Calculated properties

| formula | space group | case | functional | remark | result |
|---|---|---|---|---|---|
| diamond cubic Si | Fd-3m | Al on Si's site, charge -1, Td symmetry | HSE06 at r²SCAN's lattice | - | mean Al–Si distance over 4 neighbors of the defect Al atom in a 64-site cell with one k-point 2.411 angstrom |
| polar orthorhombic HfO$_{2}$ whose cation sites are 3.12% Y and 3.12% Sc, with 1.56% of the O sites vacant to compensate | - | σ = 0, Hf$_{30}$YScO$_{63}$ SQS (one configuration), homogeneous P reversal through Pbcm, O anions traversing the metal planes | DFT (LDA) | not checked against measurements | polarisation switching barrier 162.3 meV per formula unit; relative energy of the reversed state (initial state = 0, dopants not redistributed) 2.8 meV per formula unit; P$_{s}$ along c (ΔP/2) 66.9 μC cm⁻² |
| isolated neutral Ge–Hg atom pair | - | head-on approach along the lowest potential curve found, at the stated c.m. energy | scalar-relativistic PBE0 | not checked against measurements | minimum interatomic separation R$_{min}$ in a collision at 1 eV 2.057 angstrom; minimum interatomic separation R$_{min}$ in a collision at 3 eV 1.901 angstrom; minimum interatomic separation R$_{min}$ in a collision at 10 eV 1.670 angstrom; minimum interatomic separation R$_{min}$ in a collision at 30 eV 1.431 angstrom; minimum interatomic separation R$_{min}$ in a collision at 100 eV 1.164 angstrom; minimum interatomic separation R$_{min}$ in a collision at 300 eV 0.927 angstrom |
| Mn at the Σ11 (113)[1-10] symmetric tilt grain boundary in fcc Ir | - | occupying Ir lattice sites, 1.17 solutes per nm² | LDA + Landauer transport | the same calculation in r2SCAN missed its lab check on pure metals' clean boundaries; what a magnetic solute adds depends strongly on the functional; may not be converged | increase in resistance-area product over the clean boundary 0.034 fΩ m²; ASR (area-specific resistance) 0.310 fΩ m²; mean probability of electron backscattering at the interface 39.0 %; G/A (Landauer) 1.257 ×10¹⁵ S/m² |
| tungsten | Pm-3n | F at a vacancy trap site, lowest-energy W site, F coordinated by 3 W | PBEsol on rescaled r²SCAN geometries | not checked against measurements | binding energy of interstitial fluorine to the vacancy excluding ZPE (positive for attraction) 3.35 eV; F–vacancy binding energy (relative to interstitial F, positive for attraction, with r2SCAN ZPE correction) 3.36 eV |
| ordered Hf$_{0.5}$Zr$_{0.5}$O$_{2}$ | P-1 | tungsten-on-zirconium substitution, alloy with ordered site occupancies | r²SCAN with HSE06 band edges | spin-orbit coupling matters here, and is left out; less sure for a partly filled d or f shell; a charge may not be stable; the carriers may be the host's own; the host's gap may be too narrow | trap level E$_{t}$ − E$_{v}$ (−/2−) 5.30 eV; trap depth E$_{c}$ − E$_{t}$ (−/2−) 0.08 eV |
| amorphous In-Ga-Zn oxide (In:Ga:Zn = 1:3:2) | - | O atom (bonded to 1 In, 1 Ga and 1 Zn; 2.88 Å from the defect) at an O vacancy holding two H (charge 0; as two H on metals; the missing O was bonded to 2 In, 1 Ga and 1 Zn; nearest metals In at 1.6 Å, Ga at 1.8 Å, Zn at 2.7 Å, In at 3.3 Å and Ga at 3.8 Å) | DFT-r2SCAN | such values missed their lab check; a learned potential made the glass; the structure isn't a minimum in HSE06; includes a lasting rearrangement of the glass | electric quadrupole coupling constant C_Q of the O-17 nucleus 4.62 MHz; electric field gradient asymmetry parameter 0.38 |
| gaseous GeH(vinyl)⁺ | - | doublet, rearranged, cation of: hydrido(vinyl)germanium | ωB97X-D3(BJ) | - | Ge partial atomic charge (Hirshfeld) 0.68 e; Hirshfeld atomic spin population of germanium 0.61 |
| a-In-Zn-O (cation ratio In:Zn = 1:3) | - | O atom (neighbours Zn at 1.94 Å (which has 4 O), Zn at 1.94 Å (3 O), Zn at 1.99 Å (4 O), In at 2.13 Å (5 O); 3.09 Å from the defect) at an O vacancy holding one H (charge -1; as H on metal; the missing O was bonded to 1 In and 3 Zn; nearest metals Zn at 1.5 Å, Zn at 1.8 Å, In at 2.0 Å, Zn at 2.5 Å and Zn at 3.1 Å) | DFT-r2SCAN | not checked against measurements; a learned potential made the glass; it may ionize in a larger cell; metals trap two of the electrons, and in HSE06 such forms are almost never as stable as charge +1; without the cell's charged background, about 0.2 eV higher per unit of positive charge; with the core hole its sign may differ | O 1s XPS binding energy shift (initial-state approximation) referenced to the mean of all O sites in the defect-free film 0.70 eV; initial-state oxygen 1s core-electron binding energy minus that of the same atom without the defect 0.28 eV |
| bare ruthenium(0001) | - | bis(cyclopentadienyl)ruthenium adsorbed on a full inhibitor layer of aniline (bound by aniline → C6H6N* + ½ H2; 1.9 per nm²), less one molecule per cell,, 1.57 nm² of surface per supercell | transition-state theory on r²SCAN+rVV10 | not checked against measurements; with estimated vibrations | Arrhenius parameter E$_{a}$ of molecular desorption at 250 °C 2.52 eV; log10 of the prefactor of molecular desorption in s⁻¹ at 250 °C 17.3; log10 of the molecular desorption rate constant in s⁻¹ at 150 °C -12.7; log10 of the molecular desorption rate constant in s⁻¹ at 250 °C -7.0; log10 of the molecular desorption rate constant in s⁻¹ at 350 °C -3.1 |
| freestanding (010)-oriented HfO$_{2}$ thin film 8 cation layers thick, cut from the ferroelectric orthorhombic Pca2_1 phase | - | polar axis along c, 2 O per surface replaced by 2 F each, per 26 Å² cell | one-shot HSE06 on r²SCAN+rVV10 orbitals and geometries | not checked against measurements; the k-mesh can miss a band edge | bulk-referenced electron affinity (average of the two surfaces) 2.23 eV |
| gas-phase reaction SnF$_{2}$(NH$_{2}$)⁻ → SnF$_{2}$ + NH$_{2}$⁻ | - | - | ωB97M-V//ωB97X-D3(BJ) | not checked against measurements | dissociation energy at 0 K 3.59 eV |